compound	symmetry	case	method	remark	result
quartz (silica)	P3$_{2}$21	silicon vacancy (V$_\text{Si}$), M$_{tot}$ = 0 μ_B at q = 0, M$_{tot}$ = 1 μ_B at q = -1, metastable state at q = -1	HSE06 hybrid DFT	a lower electronic state was found; one charge is never the lowest (negative U); one vibration describes it poorly; such values missed their lab check	Huang Rhys factor (charge 0, from the geometry of charge -1) 47; effective phonon energy (charge 0, along the 0/-1 configuration coordinate) 74 meV; effective phonon energy (charge -1, along the 0/-1 configuration coordinate) 21 meV
monoclinic HfO2	P21/c	interstitial H next to interstitial H, net spin 1 μB at charge +1 and 0 μB at charge 0, in a metastable form at charge +1	HSE06 hybrid DFT	one charge is never the lowest (negative U); one vibration describes it poorly; from an extrapolated curve; such values missed their lab check	Huang Rhys factor (charge +1, from the geometry of charge 0) 23
β-silicon nitride	-	defect pair of boron replacing silicon and an interstitial hydrogen atom (B$_\text{Si}$–H$_\text{i}$), M$_{tot}$ = 1 μ_B at q = -1, M$_{tot}$ = 0 μ_B at q = -2, metastable state at q = -2	DD-r2SCAN	one charge is never the lowest (negative U); it has rearranged away from the named sites; the pair isn't bound at some charges; one vibration describes it poorly; such values missed their lab check	Huang Rhys factor (charge -1, from the geometry of charge -2) 40; effective phonon energy (charge -1, along the -1/-2 configuration coordinate) 55 meV; Huang Rhys factor (charge -2, from the geometry of charge -1) 16; effective phonon energy (charge -2, along the -1/-2 configuration coordinate) 106 meV; emission width at 0 K (electron capture at charge -1) 0.47 eV; emission width at 0 K (hole capture at charge -2) 0.65 eV